YPdSi (Pmmn, #59) | DFT (r2SCAN) | reflectance (450 nm): 48 % | reflectance (550 nm): 47 % | reflectance (633 nm): 44 % | reflectance (650 nm): 45 %
LaTiIr2Al (I-4m2, #119) | DFT (r2SCAN) | reflectance (450 nm): 52 % | reflectance (550 nm): 50 % | reflectance (633 nm): 47 % | reflectance (650 nm): 48 %
EuNi5In (R-3m, #166) | DFT (r2SCAN) | reflectance (450 nm): 55 % | reflectance (550 nm): 61 % | reflectance (633 nm): 63 % | reflectance (650 nm): 63 %
Y2ZrPd9 (P4/mmm) | DFT (r2SCAN) | reflectance (450 nm): 59 % | reflectance (550 nm): 58 % | reflectance (633 nm): 55 % | reflectance (650 nm): 54 %
Pd2PtBi4 (R-3m) | DFT (r2SCAN) | reflectance (450 nm): 60 % | reflectance (550 nm): 64 % | reflectance (633 nm): 70 % | reflectance (650 nm): 70 %
Ru4AuAl5 (P4/mmm, #123) | DFT (r2SCAN) | reflectance (450 nm): 42 % | reflectance (550 nm): 41 % | reflectance (633 nm): 38 % | reflectance (650 nm): 39 %
CaAu3Ge (I4mm, #107) | DFT (r2SCAN) | reflectance (450 nm): 60 % | reflectance (550 nm): 62 % | reflectance (633 nm): 60 % | reflectance (650 nm): 59 %
Ba4AuN (Cmcm, #63) | DFT (r2SCAN) | reflectance (450 nm): 26 % | reflectance (550 nm): 29 % | reflectance (633 nm): 23 % | reflectance (650 nm): 25 %